compound, symmetry, system, functional, remark, result, measured
GaAsTe2, R-3m, -, r2SCAN, -, reflectance at 589 nm 79.25 %; refractive index at 589 nm 2.604; optical constant k at λ = 589 nm 6.099; refractive index at 193 nm 1.622; optical constant k at λ = 193 nm 1.403, -
Ti2PtAl3, P3m1, -, r2SCAN, -, cell length a 2.922 Å; length of lattice vector c 13.12 Å; density ρ 6.362 g/cc; average nearest-neighbor distance ⟨d_NN⟩ 2.705 Å, -
NbVMoO8, Cm, -, HSE06, -, highest zone-center phonon frequency of the computed cell 1053 1/cm, -
ordered In0.25Ga0.25Al0.5N, R-3m, under uniaxial strain of -1% in the [0001] direction, r2SCAN, without LO-TO splitting, highest Γ-point phonon frequency 755 1/cm, -
Au3Cu, P4/mmm, -, HSE06, -, density of states N(E) averaged over approximately E_F ± 0.2 eV 0.203 states/eV per atom, -
beta-Sn, -, -, HSE06, -, frequency of the lowest Γ-point optical mode (negative values denote imaginary frequencies) 47.39 1/cm, -
Mn2FeCoAl8, I4/mmm, -, r2SCAN, -, magnetization M 0.50 μB/atom, -
ordered In0.6Al0.4As, Imm2, lattice fixed to that of In3Al2P5, PBEsol, -, calculated band-gap energy 1.03 eV, -
TaTiN, P-3m1, -, LAK, -, density of states N(E) averaged over approximately E_F ± 0.2 eV 0.336 states/eV per atom, -
TaW3Nb2, Cmm2, -, LDA, -, density of states N(E) averaged over approximately E_F ± 0.2 eV 0.717 states/eV per atom, -
MgHfIr2, Fm-3m, -, r2SCAN+rVV10, -, heat of formation -0.88 eV per atom, -
HfSiO4, P4/nbm, -, rMS-RPBEl, -, calculated band-gap energy 4.24 eV, HfSiO4 (amorphous): band gap 6.0 eV